Calculated properties

Q: What does r²SCAN+D3(BJ) give for Zr2TaSe6 (space group R-3, #148)?
A: The volume per atom is 24.1 A^3/atom.

Task: estimate the LDA result for Zr2TeSe (space group Amm2).
Answer: volume per atom 21.1 A^3/atom